Calculated properties

Compound	Space group	Theory	Result
Np2Br3Cl3	P-6	hybrid DFT (HSE06)	calculated least direct gap 3.72 eV
KBr2F11	I4/mcm	hybrid DFT (HSE06)	calculated least direct gap 4.46 eV; calculated band gap with spin-orbit coupling 4.43 eV
Na3Cr(PO4)2	C2/m	r²SCAN+U	calculated least direct gap 3.47 eV
La2PtN2	I4/mmm, No. 139	hybrid DFT (HSE06)	calculated least direct gap 0.18 eV; calculated band gap with spin-orbit coupling 0.00 eV
CoSeO3·2H2O	P21/c	hybrid DFT (HSE06)	calculated least direct gap 4.82 eV
C14H9LaN2O10	P-1, No. 2	hybrid DFT (HSE06)	calculated least direct gap 3.54 eV; calculated band gap with spin-orbit coupling 3.40 eV
MnCr2NbO8	Cmmm, No. 65	hybrid DFT (HSE06)	calculated least direct gap 0.96 eV
C4H17MnN3O10S	P-1, No. 2	hybrid DFT (HSE06)	calculated least direct gap 3.45 eV
RbCuCl3	Pbcn	hybrid DFT (HSE06)	calculated least direct gap 2.76 eV
C5H3N3OS	C2/c	hybrid DFT (HSE06)	calculated least direct gap 3.57 eV; calculated band gap with spin-orbit coupling 3.32 eV
C20H14N6PdS4	P-1, No. 2	hybrid DFT (HSE06)	calculated least direct gap 1.20 eV; calculated band gap with spin-orbit coupling 1.08 eV
KPtF6	R-3	hybrid DFT (HSE06)	calculated least direct gap 1.34 eV